First-principles data

[r2SCAN] Al₄Ga₃Sr₂Zn (space group P4̄m2), Au-for-Ga substitution (4-fold site), 1 in 12: density of states within about 0.4 eV of the Fermi energy = 0.246 states/eV per atom
[r2SCAN+D3(BJ)-ATM+SOC] IrTiV₂ (space group F4̄3m), (110) surface plane, 4.3 Å film (remark: doubtful: it includes the strain energy of another functional's geometry): surface energy = 2.86 J m⁻²
[optPBE-vdW] ordered Hf₀.₅Ti₂.₅N₂O₃ (space group Cm), Zr-for-Ti substitution (site 2 of 5), 1 in 15 (remark: doubtful: it includes the strain energy of another functional's geometry): energy of substitution = -0.56 eV
[r2SCAN] Fe3Al (space group Fm-3m), Ge substituting for Al, 1 in 8: density of states within about 0.4 eV of the Fermi energy = 0.768 states/eV per atom, spin polarisation near the Fermi level = -54.69 %, maximum spin magnetic moment on a single atom = 2.653 μ_B
[vdW-DF] FeIr₂Ti₃ (space group P4/mmm): density of states within about 0.2 eV of the Fermi energy = 0.799 states/eV per atom
[HSE06] Ra2ZrO4 (space group I4/mmm), (001) surface, 13.8 Å film: electron affinity χ = 0.68 eV
[PET-OMAD-S (machine-learned potential)] Ag₉Cu (space group P4/mmm) (remark: without LO-TO splitting): ω_max(Γ) = 200 1/cm
[r2SCAN] AgGaSeTe (space group I2₁2₁2₁): mean atomic volume = 27.6 Å³ per atom
[r2SCAN] Al₅As₃BN₃ (space group P3m1), Se-for-As substitution (site 3 of 3), 1 in 12: density of states within about 0.4 eV of the Fermi energy = 0.102 states/eV per atom
[BEEF-vdW] ordered Zr₀.₅Ti₀.₅MoSi₂ (space group Pmm2), Hf-for-Zr substitution, 1 in 4: density of states within about 0.4 eV of the Fermi energy = 0.664 states/eV per atom
[r2SCAN] Nb5Ge3 (space group P63/mcm): density of states within about 0.4 eV of the Fermi energy = 0.680 states/eV per atom
[PBEsol] ordered Hf₀.₇₅Zr₀.₂₅SSe (space group P2/m), neutral Se vacancy (next to 1 Hf and 2 Zr), 24-atom cell (remark: doubtful: the moment doesn't fit the electron count, so bands are partly filled on this k-mesh): calculated largest energy gap near the Fermi level = 0.238 eV, calculated gap between the highest occupied and lowest unoccupied levels = 0.000 eV
[PBEsol] AgCu₈Pt₃, slab model of the (001) surface, about 13 Å thick ({111} on the underlying cubic axes), with Ni for the outermost Cu (remark: doubtful: the cells may differ in a second way, such as a distortion that only some of them made, so their differences needn't come from the stated change): WF = 5.31 eV
[PBEsol] HfNi4Si2 (space group P42/mnm), neutral Hf-on-Ni antisite, 28-atom cell: density of states within about 0.4 eV of the Fermi energy = 0.680 states/eV per atom
[B3LYP] ordered Ge₀.₅Si₀.₅O₂ (space group P4̄2₁m), neutral Si vacancy, 24-atom cell (remark: doubtful: the moment doesn't fit the electron count, so bands are partly filled on this k-mesh): calculated largest energy gap near the Fermi level = 3.513 eV, calculated gap between the highest occupied and lowest unoccupied levels = 0.000 eV, M_tot per cell = 3.75 μ_B, maximum spin magnetic moment on a single atom = 0.566 μ_B
[PBEsol] Cr₃KS₅ (space group C2/m), neutral S vacancy (site 4 of 5), 36-atom cell, from the pure elements (remark: not the ground state): E_form = 2.89 eV